Calculated properties

Task: estimate the HSE06 result for TaHfBa₂O₆ [Fm3̄m, cubic] (remark: without LO-TO splitting).
Answer: highest-frequency Γ mode without LO–TO splitting 779 cm^-1

Task: estimate the PBEsol result for SnIn₂Pt₂ [P3̄m1, trigonal] (remark: without LO-TO splitting).
Answer: highest-frequency Γ mode without LO–TO splitting 174 cm^-1